- O6 Pt1 Sr1 Te1 (P312), (11-20) face, 7.9 Å film: TM (remark: doubtful: it includes the strain energy of another functional's geometry) γ_surf 1.63 J m-2
- Co1 Fe1 P4 (P2/m), B_P defect (next to 2 Co, 1 Fe and 1 P), 1 in 16: DFT-PBEsol ΔE_sub 1.99 eV
- L12 TiPt3 (Pm-3m), Cd substituting for Ti, 1 in 8: rev-vdW-DF2 (remark: doubtful) density of electronic states g(E) within roughly 0.4 eV on either side of the Fermi level 0.463 states/eV per atom
- Mg1 Rh4 Sr1 (F-43m), V_Sr (q = 0) defect, 24-atom cell: DFT-HSE06 density of electronic states g(E) within roughly 0.4 eV on either side of the Fermi level 0.478 states/eV per atom